First-principles data

Within DFT-PBEsol, Ge₆O (space group P3̄1m, no. 162) (at 20 GPa) is found to have a relative volume change of -15.89 %.